First-principles data

| crystal | system | method | remark | distance from the Al solute to the nearest Si atom [Å] | distance from the Al solute to the nearest Ti atom [Å] | distance from the Al solute to the nearest Mo atom [Å] | distance from the Al solute to the nearest N atom [Å] | atoms-in-molecules (AIM) charge of the Al solute atom [e] | V_Vor(Al solute) [Å3] |
|---|---|---|---|---|---|---|---|---|---|
| Al_Mo at the coincidence interface of tetragonal MoSi₂(110) with TiN(001) | most favorable segregation site, 1 solute per 1.06 nm², supercell with 6:12 surface cells, rotation angle 1.7°, in-plane strains in TiN of 2.7% and -3.8% | r2SCAN | an idealized interface, with no sites tried inside the TiN; a lower, rearranged form isn't counted | 2.54 | 2.96 | 3.02 | 3.10 | 1.42 | 15.6 |